Within PBEsol on r2SCAN geometries, Re substituted at the Zr position in non-crystalline ZrB2 (averaged over sites) (remark: not checked against measurements; a learned potential made the glass; the electronic state varies in some hops; sites were chosen for an easy hop of the host's atom) is found to have a barrier to hop into a neighbouring Zr vacancy of 2.54 eV and an activation energy of the vacancy hop relative to Zr's own (barrier difference less binding) of 0.99 eV.